Computed values

formula & symmetry & system & method & result \\
\hline
monoclinic Mo2W2ReS9Te & Cm, no. 8 & - & HSEsol & highest spin moment of any atom 0.702 μB \\
NaC2O2 & P21/c & N substituting for O (4-fold site), 6.25% N & PBEsol+D3 & total spin magnetic moment of the cell 1 μB; highest spin moment of any atom 0.537 μB \\